First-principles data

strontium cadmium oxide Sr3Cd2O5 (space group Immm, #71); HSE06 hybrid DFT; calculated minimum direct band gap 1.506 eV
C10H10Br2N2 (space group P-1, #2), at 2 GPa; EV93 (remark: doubtful); directionally averaged hole effective mass (harmonic mean) 3.037 m₀
Hf3ZrS5Te3 (space group P3m1), +1.6% biaxial strain in the (0001) plane; HSE06+D3(BJ); calculated minimum direct band gap 0.739 eV
ScBiO3 (space group C2/m); DFT-LDA (remark: doubtful: it includes the strain energy of another functional's geometry); formation energy from the elements -2.7 eV per atom
strontium tantalum zirconium oxide Sr2TaZrO6 (space group R-3, #148); DFT (PBEsol); formation energy from the elements -3.2 eV per atom
Hf9Ta2NbO3 (space group P-3m1); r2SCAN meta-GGA; atomic volume 17 Å3/atom
RbCrS2O8 (space group P-3, #147); mBJ (remark: doubtful); CBM effective mass 4.86 m₀
YInCu2Te4 (space group P2/m); mBJ; strong optical absorption onset E_onset at 10 μm⁻¹ 1.584 eV; R at 589 nm 35.03 %; index of refraction n for 589 nm light 3.528; 589 nm extinction coefficient 1.104; index of refraction n for 193 nm light 1.432; 193 nm extinction coefficient 1.985
LuZn2SbO6 (space group R3); HSE12s; calculated minimum direct band gap 4.508 eV; directionally averaged hole effective mass (harmonic mean) 3.004 m₀
NbReS3Se (space group P3m1, #156); r²SCAN+rVV10; formation energy from the elements -0.7 eV per atom
Li-Ag-Cu compound Li3Ag2Cu (space group Amm2, #38), -2% biaxial strain in the (001) plane; MACE-MPA-0 (machine-learned potential); atomic volume 15 Å3/atom
Ba2IrInO6 (space group C2/m); HSE06 hybrid DFT; calculated band gap E_g 0.6 eV
lead zinc sulfide PbZn5S6 (space group P3m1, #156); PET-OMat-S (machine-learned potential); formation energy from the elements -0.7 eV per atom
CaBiPO6 (space group P312); r2SCAN meta-GGA; stiffness matrix element C33 129.4 GPa; stiffness matrix element C44 46.50 GPa; polycrystalline Poisson's ratio ν (Hill average) 0.290; longitudinal sound velocity v_l (polycrystalline) 5.871 km/s; shear sound speed (polycrystalline) 3.194 km/s; Debye temperature derived from elastic moduli 458.2 K
strontium barium yttrium telluride SrBa2YTe4 (space group P2/m, #10); HSE06 hybrid DFT; compression modulus 39 GPa
tetragonal CHN (space group I4mm), at 4 GPa; HSE06+D3; volumetric change -25.84 %
ordered Hf0.75Ti0.25Se2 (space group R-3m, #166), at 4.5 GPa; r²SCAN+D3(BJ); atomic volume 23 Å3/atom
ordered TiSe0.75S0.25 (space group C2, #5), on the lattice of Zr4Se3S; r2SCAN meta-GGA; polycrystalline shear modulus in the Voigt-Reuss-Hill approximation 51.46 GPa; modulus of elasticity (Hill average) 117.2 GPa; polycrystalline Poisson's ratio ν (Hill average) 0.139; longitudinal sound velocity v_l (polycrystalline) 5.016 km/s; shear sound speed (polycrystalline) 3.248 km/s; Debye temperature derived from elastic moduli 393.6 K
magnesium beryllium zinc sulfide MgBeZn2S4 (space group I-42m, #121); r2SCAN meta-GGA; formation energy from the elements -1.2 eV per atom
ZnTlGaSe2Te2 (space group C2); r2SCAN meta-GGA (remark: without LO-TO splitting); maximum zone-center phonon frequency (no LO-TO splitting) 242 1/cm
KRhGeS4 (space group Imma); SCAN (remark: doubtful: it includes the strain energy of another functional's geometry); formation energy from the elements -0.6 eV per atom
Pb3STeSe (space group C2/m, #12), -1.2% biaxial strain in the (100) plane; HSE06 hybrid DFT; calculated band gap E_g 0.7 eV
Ag3NbSeTe3 (space group R3m, #160); DD-RSH-CAM; calculated band gap E_g 2.0 eV
chromium boride Cr2B (space group I4/mcm, #140), -1% uniaxial strain along [001]; HSE06 hybrid DFT; calculated band gap E_g 0.0 eV [expt.: unstrained Cr2B (tetragonal, I4/mcm): band gap 0 eV (metallic, no gap)]